First-principles data

| Formula | Symmetry | System | Theory | Remark | Result |
|---|---|---|---|---|---|
| TaMoN | P4/nmm, tetragonal | - | GGA-PBE | - | average DOS within approximately ±0.2 eV of the Fermi level 0.260 states/eV per atom |
| Hf2Zr2NbN5 | R3m | -4.5% biaxial strain in the (0001) plane | GGA-PBE | - | average DOS within approximately ±0.2 eV of the Fermi level 0.308 states/eV per atom; elastic strain energy 68.90 meV/atom; average in-plane stress (tensile positive) -21.78 GPa |
| Hf3Zr3O2 | C2, monoclinic | biaxial ε∥ = +1%, (001) plane | GGA-PBE | - | average DOS within approximately ±0.2 eV of the Fermi level 0.665 states/eV per atom; elastic strain energy 2.875 meV/atom; average in-plane stress (tensile positive) 2.570 GPa |
| Ba6AgIn | P-6m2 | at 1.5 GPa | r2SCAN+SOC | - | average DOS within approximately ±0.2 eV of the Fermi level 1.241 states/eV per atom |
| Heusler TiCo2Sn | - | - | GGA-PBE | doubtful | average DOS within approximately ±0.2 eV of the Fermi level 0.289 states/eV per atom; spin polarization near the Fermi level 83.81 % |
| BaCaNb2O6 | P4/mmm, tetragonal | ε_biax = -4.5% in the (001) plane, all other strains zero | GGA-PBEsol | doubtful | average DOS within approximately ±0.2 eV of the Fermi level 0.228 states/eV per atom |
| BeCd2 | Amm2 | - | DFT-LDA | - | average DOS within approximately ±0.2 eV of the Fermi level 0.224 states/eV per atom |
| L10-ordered MnGa | - | - | GGA-PBE | - | average DOS within approximately ±0.2 eV of the Fermi level 0.476 states/eV per atom; average Fermi velocity 5.171 10⁵ m/s; spin polarization near the Fermi level -27.63 %; maximum spin magnetic moment on a single atom 2.529 μ_B |
| Au3In4 | I4/mmm, tetragonal | - | GGA-PBEsol | - | average DOS within approximately ±0.2 eV of the Fermi level 0.293 states/eV per atom |
| FeCo2 | R3m, rhombohedral | biaxial ε∥ = +3%, (10-10) plane | GGA-PBEsol | - | average DOS within approximately ±0.2 eV of the Fermi level 1.077 states/eV per atom; maximum spin magnetic moment on a single atom 2.778 μ_B; average in-plane stress (tensile positive) 8.551 GPa |
| NbO2 | P63/mmc, hexagonal | - | PBE+D3(BJ) | - | average DOS within approximately ±0.2 eV of the Fermi level 0.774 states/eV per atom |
| Pt2Ni2GeSi3 | Pm, monoclinic | - | WC | - | average DOS within approximately ±0.2 eV of the Fermi level 0.261 states/eV per atom |
| Ag2In | P63/mmc, hexagonal | under 10 GPa pressure | MS2 | - | average DOS within approximately ±0.2 eV of the Fermi level 0.175 states/eV per atom |
| CrMnAs2 | Pmc21 | - | GGA-PBE | doubtful | average DOS within approximately ±0.2 eV of the Fermi level 0.511 states/eV per atom; spin polarization near the Fermi level -29.59 % |
| TiW | Pm-3m | - | r2SCAN meta-GGA | - | average DOS within approximately ±0.2 eV of the Fermi level 1.604 states/eV per atom; average Fermi velocity 4.641 10⁵ m/s |
| BaSrBi2Sb2 | Cm, monoclinic | at the lattice parameters of BaCaBi2Sb2 | r2SCAN+D3(BJ) | - | average DOS within approximately ±0.2 eV of the Fermi level 0.460 states/eV per atom |
| TaWCo6 | P-6m2, hexagonal | uniaxial strain ε = +2.4% along [11-20] | GGA-PBEsol | - | average DOS within approximately ±0.2 eV of the Fermi level 0.965 states/eV per atom; elastic strain energy 7.376 meV/atom; tension-positive uniaxial stress 8.467 GPa |
| half-Heusler LiInSn | - | - | SCAN | doubtful | average DOS within approximately ±0.2 eV of the Fermi level 0.057 states/eV per atom |
| MnFeNi | P3m1, trigonal | uniaxial strain ε = -2.25% along [0001] | GGA-PBE | - | average DOS within approximately ±0.2 eV of the Fermi level 1.249 states/eV per atom; average Fermi velocity 2.851 10⁵ m/s; elastic strain energy 8.996 meV/atom; tension-positive uniaxial stress -11.63 GPa |
| rocksalt NbN | - | - | vdW-DF-cx | - | average DOS within approximately ±0.2 eV of the Fermi level 0.490 states/eV per atom |
| HfZrMo4 | F-43m | -1% uniaxial strain along [001] | GGA-PBE | - | average DOS within approximately ±0.2 eV of the Fermi level 0.547 states/eV per atom; elastic strain energy 0.976 meV/atom; tension-positive uniaxial stress -1.589 GPa |
| L12 ScPt3 | Pm-3m, cubic | - | GGA-PBE | - | average DOS within approximately ±0.2 eV of the Fermi level 0.718 states/eV per atom; average Fermi velocity 3.797 10⁵ m/s; G_Hill 92.87 GPa; Young's modulus (Voigt–Reuss–Hill average) 241.0 GPa; elastic tensor component C11 289.0 GPa; elastic tensor component C12 153.1 GPa |
| SmSbTe | P4/nmm, tetragonal | [110]–[001] shear strain: +0.75% | GGA-PBEsol | - | average DOS within approximately ±0.2 eV of the Fermi level 3.119 states/eV per atom; spin polarization near the Fermi level 84.74 %; maximum spin magnetic moment on a single atom 5.313 μ_B; elastic strain energy 0.071 meV/atom; shear stress component 0.117 GPa |
| Fe4Pt | I4/mmm, tetragonal | - | revPBE | - | average DOS within approximately ±0.2 eV of the Fermi level 0.854 states/eV per atom; spin polarization near the Fermi level -68.06 %; maximum spin magnetic moment on a single atom 2.880 μ_B |